Calculated properties

According to r2SCAN+rVV10 with HSE06 band edges, Sn incorporated on the S sublattice in ordered GeSe0.75S0.25 (P-1) (chemically ordered alloy, elemental reservoirs (Δμ_i = 0 for all species)) (remark: a lower state may be missing; not checked against measurements) has a formation energy with Fermi level in mid gap of 2.34 eV and a most stable charge with Fermi level in mid gap of -1 e.

According to TASK on r2SCAN geometries, crystalline InAlP2 (P-4m2) with 3.4×10²⁰ cm⁻³ of Cd impurities at 3.12% In-site occupancy (neutral dopants arranged periodically in an ordered alloy, fixed undoped r2SCAN cell, without spin-orbit interaction) (remark: the same calculation in HSE06 missed its lab check; the mass is rough, as the band is strongly mixed) has an optical effective mass of the holes of 0.617 m_e and a unscreened plasma energy of 0.872 eV.

According to rev-vdW-DF2, the reaction Ru(C2H5)Cp(CO)2* → Ru(cyclo[CCHCHCHCH])(C2H5)(CO)2* + H* on Ru(10-15) precovered with 8.9 CO per nm² (simulation cell of 1.69 nm² in the surface plane) (remark: this method missed its lab check on clean surfaces' barriers; the barrier may be far too high, as the path may not begin at the reactant's lowest pose) has an activation barrier from the adsorbed reactant of 1.13 eV.

At the LAK ΔSCF on r2SCAN geometries level, an O atom (neighbours Zn at 1.94 Å (which has 4 O), Zn at 2.02 Å (4 O), In at 2.17 Å (6 O), In at 2.47 Å (4 O); 3.9 Å from the defect) at an O vacancy holding one H (charge -1; as H on metal; the missing O was bonded to 1 In and 2 Zn; nearest metals Zn at 1.7 Å, In at 1.9 Å, Zn at 2.0 Å, Zn at 3.1 Å and Zn at 3.4 Å) in non-crystalline In-Zn oxide of metal composition In:Zn = 1:1 (remark: not checked against measurements; a learned potential made the glass; it may ionize in a larger cell; metals trap two of the electrons, and in HSE06 such forms are almost never as stable as charge +1; without the cell's charged background, about 0.2 eV higher per unit of positive charge) shows a core-level O 1s binding-energy shift (relative to its element's mean in the defect-free film) of -0.46 eV.

According to r2SCAN+rVV10, an N atom (bonded to 2 C and Hf; one of 2 alike) of intact adsorbed HfCp(NMe2)3 on bare Mo(110) (coverage 0.89 per nm²) (remark: partly dissociated, with a bond stretched by over 18%) has a bond length N-C of 1.45 Å, a bond length N-Hf of 2.06 Å and a height above the adsorbate-free surface's top heavy atom of 3.8 Å.

At the HSE06 ΔSCF level, an O atom (bonded to 1 H at 0.97 Å, 1 Zn at 2.12 Å and 2 In at 2.16 to 2.26 Å; bonded to the added H; 2.1 Å into the amorphous InGaZnO4 from the interface) at a Ga vacancy with added 2 H (charge +1; 2.1 Å into the amorphous InGaZnO4 from the interface) in a stack of a-SiO2 on a-InGaZnO4 (remark: atoms' shifts narrowly missed their lab check; one small model of the interface; includes a wider rearrangement of the stack; an unsure alignment; atoms move off their sites) shows a core-level O 1s binding-energy shift (relative to the same atom without the defect) of 1.85 eV.

At the r2SCAN-D4//ωB97X-D3(BJ) level, the gas-phase reaction Ru(EtCp)(dmpd) + SiH(NH2)3 → RuH(EtCp) + Si(NH2)3(CH(C(CH2)(CH3))2) (second reactant: a molecular model of a hydride on nitride; surface modeled: silicon nitride; dmpd: 2,4-dimethylpentadienyl) (remark: not checked against measurements) shows a reaction enthalpy at 298 K of 303.9 kJ/mol.

According to ωB97M-V/C-PCM//B3LYP-D4, aqueous-phase silicon–nitrogen bond scission by two HF in silicon nitride modeled as the Si(NH2)2(OH)-NH2 cluster (1 M pre-complexed etchant, +3 explicit H2O, associative route) (remark: this method missed its lab check; the change with temperature is unreliable; ωB97M-V's Si-N barriers are far below those from measured etch rates) has a log10 of the Eyring rate per bond in s⁻¹ (80 °C, 1 mol/L of preassociated etchant) of 6.4.

According to r2SCAN+rVV10, a short-circuited TiN(111)/Hf0.5Zr0.5O2(001)/TiN(111) capacitor with a polar Pca2_1 film and N-terminated electrodes (8 cation planes thick, ordered alloy, rock-salt TiN strained to fit the film, abrupt single-domain model, polarization counted from cubic fluorite, with 1/2 O added and 1/2 H added for each outermost cation at its top interface, polarized toward the top interface) (remark: not checked against measurements; an electrode reconstructed) has an out-of-plane polarization in the film's middle as a share of the bulk's of 104 %.

At the r2SCAN meta-GGA level, Ru on one Ni site paired with O displaced from the center of a second, vacant Ni site in nickel monoaluminide (Pm-3m) (CsCl prototype, 108 sites in the supercell, d = 4.15 Å, site distance 4.05 Å, common host neighbours: 1, 4 Al + 1 Ni around O) shows a shortest O-Al distance of 1.95 Å and a displacement of O off the lattice site of 1.15 Å.

At the r2SCAN on HSE06 geometries level, Cd incorporated on the Hf sublattice in m-hafnium(IV) oxide (charge -1, spin 1/2, about C1 symmetry, nucleus: Hf with 7 O at 1.98 to 2.31 Å, 4.69 Å from the atom with the most spin) (remark: this charge is never the stable one) shows a net spin on the atom (in its Voronoi cell) of 0.002 electrons.

According to HSE06 on r2SCAN geometries, an O atom (of a hydroxyl; neighbours In at 2.32 Å (which has 6 O), In at 2.34 Å (5 O), In at 2.35 Å (6 O); H at 0.989 Å; 0.99 Å from the defect) at interstitial H (charge +1; as a hydroxyl; nearest metals In at 2.7 Å, Zn at 2.9 Å, In at 3.0 Å, Zn at 3.0 Å and In at 3.0 Å) in amorphous In-Ga-Zn oxide (In:Ga:Zn = 2:2:1) (remark: such values missed their lab check; a learned potential made the glass; includes a lasting rearrangement of the glass) has a quadrupole coupling C_Q of ¹⁷O of -4.46 MHz and a field-gradient asymmetry η of 0.45.

At the rev-vdW-DF2 level, Si2H6(ads) → SiH3SiH2(ads) + H(ads) on tetragonal WSi2(112) (Si termination, Si precoverage 9.6 nm⁻²) (simulation cell of 1.24 nm² in the surface plane) (remark: not checked against measurements; the surface itself rearranges) shows a reaction energy (each species adsorbed separately) of -0.75 eV.

At the r2SCAN meta-GGA level, an O atom (of a hydroxyl; neighbours In at 2.12 Å (which has 6 O), In at 2.12 Å (5 O), In at 2.64 Å (6 O); H at 0.972 Å; 0.97 Å from the defect) at two interstitial H from a split H2 (charge 0; as one H on metal and a hydroxyl; the metals nearest to either H are In at 1.8 Å, Ga at 2.3 Å, In at 2.7 Å, In at 2.7 Å and In at 2.8 Å) in amorphous In-Ga oxide (In:Ga = 1:1) (remark: not checked against measurements; a learned potential made the glass; with the core hole its sign may differ) shows an initial-state O 1s binding-energy shift (relative to its element's mean in the defect-free film) of 0.63 eV and an initial-state O 1s binding-energy shift (relative to the same atom without the defect) of 1.40 eV.

According to HISS, Zn-on-Hf substitutional defect near the amorphous HfO2/amorphous InGaZn4O7 heterointerface (site 2.5 Å deep on the a-HfO2 side of interface 1, coordinated by 7 O, E_F = E_VBM(a-InGaZn4O7), μ_Zn and μ_Hf from bulk hcp Zn and hcp Hf) (remark: one site in one model; a hybrid's energy for a metal is a doubtful reference; not checked against measurements) has a formation energy (charge +1) of 7.96 eV, a formation energy (charge 0) of 9.75 eV, a formation energy (charge -1) of 12.06 eV and a formation energy (charge -2) of 14.23 eV.

According to DD-RSH-CAM, the Ar interstitial in tetraboron carbide (Cm) (remark: the guest may have taken a host atom's site) has a distance from the Ar atom to its nearest neighbour, C (charge +2) of 1.70 Å, a distance from the Ar atom to its nearest neighbour, C (charge 0) of 1.71 Å and a distance from the Ar atom to its nearest neighbour, C (charge -2) of 1.73 Å.